| Formula | Symmetry | Case | Theory | Result | expt. |
|---|---|---|---|---|---|
| GeSi3 | P-4m2 | - | SevenNet-l3i5 (machine-learned potential) | lowest optical phonon at the zone centre (negative if imaginary) 148.0 cm⁻¹ | - |
| TiSi | Cmmm | uniaxial [001] strain of +1.6% | PET-MAD-S 1.6 (machine-learned potential) | lowest optical phonon at the zone centre (negative if imaginary) 160.4 cm⁻¹ | - |
| zinc-blende BN | - | uniaxial [110] strain of +2.4% | DFT (PBE) | lowest optical phonon at the zone centre (negative if imaginary) 962.2 cm⁻¹; mean electronic relative permittivity 4.641 | unstrained BN (cubic, F-43m): electronic permittivity = 4.5 (300 K) |
| TiMoSe4 | Imma | - | PET-MAD-S 1.6 (machine-learned potential) | lowest optical phonon at the zone centre (negative if imaginary) -84.28 cm⁻¹ | - |